Computed values

bare MgO(100), surface Mg atom (bonded to 4 O, and to 2 F of the adsorbate; level with the adsorbate-free surface's top heavy atom) beside the adsorbed product of the step WF6 → WF5* + F*, coverage 0.71 per nm²; HSE06 ΔSCF on r2SCAN+rVV10 geometries (remark: its lab check passed, but had no case like this; the product may have lower forms); core-level Mg 2p3/2 binding-energy shift (relative to the substrate's own line) 0.71 eV